Simulation summary

Q: What does r²SCAN give for Ti₅NbFe₆ in #71?
A: The average Bader charge of Ti is 1.22 e, the average Bader charge of Nb is 0.70 e and the average Bader charge of Fe is -1.13 e.

Task: estimate the r²SCAN+rVV10 result for W3MoTe2Se4S2 in P3m1.
Answer: average Bader charge of W 1.00 e, average Bader charge of Mo 1.36 e, average Bader charge of Te -0.30 e, average Bader charge of Se -0.59 e and average Bader charge of S -0.70 e

Task: estimate the r²SCAN result for Pd₆PtAu₃ in #55.
Answer: average Bader charge of Pd 0.06 e, average Bader charge of Pt -0.12 e and average Bader charge of Au -0.08 e

Q: What does r²SCAN give for Y₂Mo₄O₁₅ in #14?
A: The average Bader charge of Y is 2.36 e, the average Bader charge of Mo is 2.77 e and the average Bader charge of O is -1.05 e.

Task: estimate the r²SCAN+U+rVV10 result for NaTlMnCl5 in C2/c.
Answer: average Bader charge of Na 0.88 e, average Bader charge of Tl 0.78 e, average Bader charge of Mn 1.55 e and average Bader charge of Cl -0.64 e

Task: estimate the r²SCAN result for Y2Ga6Al in P-3m1.
Answer: average Bader charge of Y 1.58 e, average Bader charge of Ga -0.72 e and average Bader charge of Al 1.19 e

Q: What does r²SCAN give for MgPdAg in #8?
A: The average Bader charge of Mg is 1.57 e, the average Bader charge of Pd is -1.07 e and the average Bader charge of Ag is -0.50 e.

Q: What does r²SCAN give for TiTaB₄ in #191?
A: The average Bader charge of Ti is 1.51 e, the average Bader charge of Ta is 1.53 e and the average Bader charge of B is -0.76 e.

Task: estimate the r²SCAN result for Sr2Ta2O7 in C2/m.
Answer: average Bader charge of Sr 1.66 e, average Bader charge of Ta 2.89 e and average Bader charge of O -1.30 e

Q: What does r²SCAN give for Ti₅Mn₃ in #123?
A: The average Bader charge of Ti is 0.89 e and the average Bader charge of Mn is -1.49 e.

Q: What does r²SCAN give for GdRh₃ in #194?
A: The average Bader charge of Gd is 1.58 e and the average Bader charge of Rh is -0.53 e.

Q: What does r²SCAN give for BaPd₄BiAs₂ in #123?
A: The average Bader charge of Ba is 1.38 e, the average Bader charge of Pd is -0.28 e, the average Bader charge of Bi is 0.53 e and the average Bader charge of As is -0.40 e.

Q: What does r²SCAN give for IrAgZn2 in Fm-3m?
A: The average Bader charge of Ir is -0.96 e, the average Bader charge of Ag is -0.06 e and the average Bader charge of Zn is 0.51 e.

Q: What does r²SCAN give for Co2GaGe2 in C2/c?
A: The average Bader charge of Co is -0.19 e, the average Bader charge of Ga is 0.37 e and the average Bader charge of Ge is 0.01 e.

Task: estimate the r²SCAN result for Hf₂TaPt₉ in #123.
Answer: average Bader charge of Hf 2.01 e, average Bader charge of Ta 1.80 e and average Bader charge of Pt -0.65 e

Q: What does r²SCAN give for YSc₂In₃ in #123?
A: The average Bader charge of Y is 1.34 e, the average Bader charge of Sc is 1.33 e and the average Bader charge of In is -1.33 e.

Task: estimate the r²SCAN result for ZrNiZn₅ in #123.
Answer: average Bader charge of Zr 1.39 e, average Bader charge of Ni -0.56 e and average Bader charge of Zn -0.17 e

Task: estimate the r²SCAN+U+rVV10 result for K2CrI4 in I4/mmm.
Answer: average Bader charge of K 0.86 e, average Bader charge of Cr 1.10 e and average Bader charge of I -0.70 e

Task: estimate the r²SCAN result for B13N2 in R-3m.
Answer: average Bader charge of B 0.36 e and average Bader charge of N -2.37 e

Task: estimate the r²SCAN result for Ti₆Ga₂C in #123.
Answer: average Bader charge of Ti 0.92 e, average Bader charge of Ga -1.63 e and average Bader charge of C -2.28 e

Task: estimate the r²SCAN result for La₁₁Rh₄Ga₉ in #65.
Answer: average Bader charge of La 1.24 e, average Bader charge of Rh -1.30 e and average Bader charge of Ga -0.94 e

Task: estimate the r²SCAN result for Sc₂IrSi₂ in #12.
Answer: average Bader charge of Sc 1.55 e, average Bader charge of Ir -2.09 e and average Bader charge of Si -0.51 e

Q: What does r²SCAN give for K₃Mo₄O₁₃F·3H₂O in #2?
A: The average Bader charge of K is 0.90 e, the average Bader charge of Mo is 2.80 e, the average Bader charge of O is -1.05 e, the average Bader charge of H is 0.61 e and the average Bader charge of F is -0.69 e.

Task: estimate the r²SCAN result for η-W₃Co₃N.
Answer: average Bader charge of W 0.77 e, average Bader charge of Co -0.21 e and average Bader charge of N -1.68 e